Computed values

When amorphous Si80Zr15Mg5 oxide is calculated with r2SCAN meta-GGA (remark: a learned potential made the glass), the static dielectric constant ε_0 is 5.37.

When a-Ge41As20Te39 is calculated with r2SCAN meta-GGA (remark: a learned potential made the glass), the static dielectric constant ε_0 is 24.0.